Calculated properties

With PBE, we obtain for Al4N3F3 [C2] a length of lattice vector a of 9.478 Å, a cell length b of 4.636 Å, a unit cell dimension c of 5.262 Å, a volumetric mass density of 3.442 g/cm3, a mean distance to the closest neighbouring atom of 1.886 Å and an interaxial angle β in the conventional cell of 120.3 °.

Calculations on RbBF4 [Cmcm] with r²SCAN yield a computed band-gap energy of 8.44 eV.

Calculations on YSc6InN8 [Cmmm] (+4.5% biaxial strain in the (001) plane) with vdW-DF-cx (remark: doubtful: the gap is so narrow that the bands may be inverted) yield an average electron effective mass of 0.26 m_0.

With RPBE, we obtain for LuAgSeTe [R3m] a direction-averaged hole mass mh (harmonic mean) of 0.232 m_0.

Calculations on monoclinic LuO7ScSi2 [#5] with MACE-MPA-0 (machine-learned potential) yield a GH of 69.95 GPa, a Young's modulus (Voigt–Reuss–Hill average) of 182.1 GPa, a Poisson's ratio (Hill) of 0.301, a longitudinal sound velocity vl (polycrystalline) of 7.176 km s⁻¹, a polycrystalline shear wave velocity of 3.826 km s⁻¹ and a θD from the mean sound velocity of 551.9 K.

Calculations on monoclinic Cd3Mg3Se8Zn2 [#6] with PBEsol yield a direction-averaged hole mass mh (harmonic mean) of 0.310 m_0.

With SevenNet-l3i5 (machine-learned potential), we obtain for L12 CoNi3 [Pm-3m] a longitudinal sound velocity vl (polycrystalline) of 6.474 km s⁻¹, a polycrystalline shear wave velocity of 3.386 km s⁻¹ and a θD from the mean sound velocity of 509.5 K.

With PBE, we obtain for orthorhombic CoF4Ni [#65] (biaxially strained by +2.4% in the (001) plane) a highest spin moment of any atom of 2.516 μB, a strain-induced change in total energy of 5.774 meV per atom and a half-trace of the in-plane stress tensor (compression negative) of 3.198 GPa.

Calculations on a 2D slab of Br2CoPd5 with r²SCAN yield an electron work function of 5.42 eV.

With MACE-MPA-0 (machine-learned potential), we obtain for orthorhombic calcium tellurate [#63] a formation energy per atom of -1.83 eV atom⁻¹.

With PBEsol, we obtain for tetragonal Li4O4W [#87] (-1% [100] uniaxial strain) a volume per atom of 10.3 Å³/atom.

Calculations on PbCd2SSe2 [Imm2] with PBE yield a volume per atom of 31.9 Å³/atom.

With LDA, we obtain for SbFeO3 [R3m] a net magnetic moment μ of 0.49 μ_B/atom.

With r²SCAN+D4, we obtain for orthorhombic Ag2Mg [#63] (external pressure of 12 GPa) a volume per atom of 15.6 Å³/atom.

With PBE, we obtain for cubic Ba3O4Sr [#221] a Poisson's ratio (Hill) of 0.273, a longitudinal sound velocity vl (polycrystalline) of 4.677 km s⁻¹, a polycrystalline shear wave velocity of 2.615 km s⁻¹ and a θD from the mean sound velocity of 315.5 K.

With PBEsol, we obtain for orthorhombic Ba3PSb [#25] a formation energy per atom of -0.79 eV atom⁻¹.